Formula & Functional & Remark & Height of In relative to the top atomic plane of the clean surface [angstrom] & off-centre displacement of the indium atom [angstrom] & In–Ta nearest-neighbour distance [angstrom] & In–N nearest-neighbour distance [angstrom] & Bader net atomic charge Q(In) [e] & Maximum host-atom displacement [angstrom] \\
\hline
In substituted for one N atom 4.8 Å below the N-terminated ε-TaN(101̄1) surface & rev-vdW-DF2 & metastable, as a structure with a displaced host atom lies over 1 eV lower & -4.66 & 0.51 & 2.39 & 2.72 & -0.60 & 0.68 \\